Computed values

We ran DFT (r2SCAN) on tetragonal Mn4ZnGa3 (P4/mmm) and found that its density is 7.27 g/cm³, its energy above the convex hull of competing phases is 3 meV per atom, its cohesive energy per atom is 3.06 eV/atom and its DOS at E_F is 0.35 per eV per atom.

When orthorhombic Sn3SiO5 (Pmc2_1) is calculated with r2SCAN+rVV10, the density is 5.65 g/cm³, the energy above the convex hull of competing phases is 53 meV per atom and the cohesive energy per atom is 5.22 eV/atom.

We ran r2SCAN+rVV10 on RhOSe (P-1) and found that its density is 7.36 g/cm³, its energy above the convex hull of competing phases is 103 meV per atom, its cohesive energy per atom is 4.45 eV/atom and its DOS at E_F is 0.38 per eV per atom.

We ran r2SCAN+rVV10 on triclinic Lu3O4 (P-1) and found that its density is 9.52 g/cm³, its energy above the convex hull of competing phases is 45 meV per atom and its cohesive energy per atom is 7.28 eV/atom.

When rhombohedral Ca3RhBi3 (R3c) is calculated with DFT (r2SCAN), the density is 7.14 g/cm³, the energy above the convex hull of competing phases is 178 meV per atom, the cohesive energy per atom is 3.30 eV/atom and the DOS at E_F is 0.27 per eV per atom.

We ran DFT (PBEsol) on orthorhombic Ti3CrGe8 (C222) and found that its density is 7.14 g/cm³, its energy above the convex hull of competing phases is 39 meV per atom and its DOS at E_F is 0.45 per eV per atom.

When Ta4W (I4/m) is calculated with DFT (r2SCAN), the density is 17.15 g/cm³, the energy above the convex hull of competing phases is 1 meV per atom, the cohesive energy per atom is 8.01 eV/atom and the DOS at E_F is 1.01 per eV per atom.

When tetragonal GaBAs2 (I-42d) is calculated with DFT (r2SCAN), the density is 5.40 g/cm³, the energy above the convex hull of competing phases is 114 meV per atom and the cohesive energy per atom is 3.87 eV/atom.

When YThAu2InSn (P-4m2) is calculated with DFT (r2SCAN), the density is 9.99 g/cm³, the energy above the convex hull of competing phases is 6 meV per atom and the cohesive energy per atom is 4.60 eV/atom.

When orthorhombic BaFeSn (Pmma) is calculated with DFT (r2SCAN), the density is 5.75 g/cm³, the energy above the convex hull of competing phases is 72 meV per atom, the cohesive energy per atom is 3.81 eV/atom and the DOS at E_F is 0.47 per eV per atom.

When tetragonal Fe2Ni2Ir (P4/nmm) is calculated with DFT (r2SCAN), the density is 11.60 g/cm³, the energy above the convex hull of competing phases is 91 meV per atom, the cohesive energy per atom is 5.22 eV/atom and the DOS at E_F is 0.62 per eV per atom.

We ran DFT (r2SCAN) on orthorhombic LuFeAl2 (Cmcm) and found that its density is 6.78 g/cm³, its energy above the convex hull of competing phases is 92 meV per atom, its cohesive energy per atom is 4.37 eV/atom and its DOS at E_F is 0.55 per eV per atom.

We ran r2SCAN+rVV10 on MgPNS2 (I-4) and found that its density is 2.30 g/cm³, its energy above the convex hull of competing phases is 89 meV per atom and its cohesive energy per atom is 4.15 eV/atom.

When rhombohedral ZrSbN3 (R3c) is calculated with DFT (r2SCAN), the density is 6.80 g/cm³ and the cohesive energy per atom is 5.01 eV/atom.

We ran r2SCAN+rVV10 on AlZrMoS5 (R-3m) and found that its density is 3.95 g/cm³, its energy above the convex hull of competing phases is 23 meV per atom, its cohesive energy per atom is 5.23 eV/atom and its DOS at E_F is 0.24 per eV per atom.

When triclinic Sc3GaO4 (P-1) is calculated with DFT (r2SCAN), the density is 4.34 g/cm³, the energy above the convex hull of competing phases is 87 meV per atom, the cohesive energy per atom is 6.50 eV/atom and the DOS at E_F is 0.07 per eV per atom.

We ran DFT (r2SCAN) on rhombohedral SrYSnSb3 (R-3m) and found that its density is 5.63 g/cm³, its energy above the convex hull of competing phases is 30 meV per atom, its cohesive energy per atom is 3.65 eV/atom and its DOS at E_F is 0.21 per eV per atom.

We ran r2SCAN+rVV10 on Cd4AlPTe4 (F-43m) and found that its density is 4.22 g/cm³, its energy above the convex hull of competing phases is 244 meV per atom and its cohesive energy per atom is 2.58 eV/atom.

When AlAsO4 (alarsite, P3121) is measured, the density is 3.32 g/cm³. When orthorhombic AlAsO4 (Cmmm) is calculated with r2SCAN+rVV10, the density is 5.16 g/cm³, the energy above the convex hull of competing phases is -100 meV per atom and the cohesive energy per atom is 5.27 eV/atom.

When Rh2Si2Se (P-3m1) is calculated with r2SCAN+rVV10, the density is 7.00 g/cm³, the energy above the convex hull of competing phases is 219 meV per atom, the cohesive energy per atom is 5.33 eV/atom and the DOS at E_F is 0.31 per eV per atom.

When orthorhombic YScAl2O3N2 (Cmcm) is calculated with DFT (r2SCAN), the density is 4.77 g/cm³, the energy above the convex hull of competing phases is 200 meV per atom and the cohesive energy per atom is 6.39 eV/atom.

When cubic CaCu3Al2Os2O12 (Pn-3) is calculated with r2SCAN+U, the density is 7.30 g/cm³.

We ran r2SCAN+rVV10 on tetragonal Ag3Ga2P3 (P-4) and found that its density is 6.03 g/cm³, its energy above the convex hull of competing phases is 100 meV per atom, its cohesive energy per atom is 3.44 eV/atom and its DOS at E_F is 0.18 per eV per atom.

We ran DFT (r2SCAN) on chalcopyrite CuBSe2 and found that its density is 5.71 g/cm³, its energy above the convex hull of competing phases is 42 meV per atom and its cohesive energy per atom is 3.97 eV/atom.

We ran r2SCAN+U+rVV10 on MnRuO3(SO4) (P-1) and found that its density is 4.32 g/cm³, its energy above the convex hull of competing phases is 62 meV per atom and its DOS at E_F is 0.10 per eV per atom.

We ran DFT (r2SCAN) on orthorhombic PdSc2O4 (Cmce) and found that its density is 5.06 g/cm³, its energy above the convex hull of competing phases is 97 meV per atom and its cohesive energy per atom is 6.19 eV/atom.

We ran DFT (r2SCAN) on cubic Fe6Pd2N (Fm-3m) and found that its density is 8.61 g/cm³, its cohesive energy per atom is 4.59 eV/atom and its DOS at E_F is 0.724 per eV per atom.

We ran DFT (r2SCAN) on NiTi2NbN5 (P-6m2) and found that its density is 5.27 g/cm³, its energy above the convex hull of competing phases is 309 meV per atom, its cohesive energy per atom is 5.83 eV/atom and its DOS at E_F is 0.18 per eV per atom.

We ran r2SCAN+rVV10 on tetragonal ScInHfS5 (I4_1md) and found that its density is 4.49 g/cm³, its energy above the convex hull of competing phases is 35 meV per atom and its cohesive energy per atom is 5.19 eV/atom.

We ran DFT (r2SCAN) on Mo7C2 (Pmma) (no spin) and found that its density is 9.55 g/cm³, its cohesive energy per atom is 6.08 eV/atom and its DOS at E_F is 0.484 per eV per atom.

We ran DFT (r2SCAN) on monoclinic Y5FeRu (Cc) and found that its density is 5.42 g/cm³, its energy above the convex hull of competing phases is 92 meV per atom, its cohesive energy per atom is 4.59 eV/atom and its DOS at E_F is 0.80 per eV per atom.

Experiment gives ScS (Fm-3m) a density of 3.66 g/cm³ (NaCl type, 298 K). When B1 ScS is calculated with DFT (r2SCAN), the density is 3.62 g/cm³, the cohesive energy per atom is 5.58 eV/atom and the DOS at E_F is 0.513 per eV per atom.